First-principles data

Crystal	Symmetry	System	Functional	Result	measured
PtTe	R3m	no spin	DFT-r2SCAN	formation enthalpy -0.25 eV atom⁻¹	-
NiGeS	Pca21	-	DFT-HSE06	calculated E_g 0.39 eV	-
AlGeO2N	Cc	temperature: 300, bands: hse06, carriers: electrons, doping: 19	r²SCAN's bands fitted to HSE06's (with spin-orbit coupling)	SOC-included HSE06 gap of the input bands 4.79 eV	-
yttrium beryllium silicide YBeSi2	Cmcm	-	r²SCAN+rVV10	shear modulus 53 GPa; Young's modulus 134 GPa	-
Ra2CuO3	Immm	-	r²SCAN+U	formation enthalpy -2.08 eV atom⁻¹	-
(11-22)-oriented intermetallic BaCu2 surface	P6/mmm	-	r²SCAN+rVV10	vacuum work function 2.60 eV	-
GeS	P2_1/m	-	r²SCAN+rVV10	formation enthalpy -0.27 eV atom⁻¹	GeS (Pnma): formation enthalpy -69 kJ/mol (298 K)
cubic BAs	F-43m	-	DFT-r2SCAN	formation enthalpy -0.10 eV atom⁻¹	-
(110)-oriented L12 ScGa3 surface	-	-	DFT-r2SCAN	vacuum work function 4.14 eV	-
magnesium palladium sulfide MgPdS2	C2/m	-	DFT (LDA)	bulk modulus 89 GPa	-
Ta9Ir8AuGa2Si7	I-4m2	-	DFT-HSE06	calculated minimum direct band gap 1.50 eV	-
BN	F-43m	temperature: 300, grain: 2	r²SCAN+rVV10	lattice thermal conductivity along the most conductive direction at 300 K (BTE, r2SCAN) 867.82 W/mK; isotope-pure κ_ph at T = 300 K, averaged over directions (BTE, r2SCAN) 1912.05 W/mK; fractional four-phonon contribution to the inverse lifetime of heat-carrying phonons at 300 K from Boltzmann transport theory at the r2SCAN level 1.0 %; phonon mean-free-path at a normalised accumulated thermal conductivity of 0.5 at 300 K (Peierls–Boltzmann equation, r²SCAN) 324.8 nm; lattice thermal conductivity along the a axis at 300 K from the Boltzmann transport equation with r2SCAN 867.82 W/mK; b-axis lattice thermal conductivity at 300 K from the Boltzmann transport equation with r2SCAN 867.82 W/mK	thermal conductivity 600 W/(m K) (cubic, 300 K)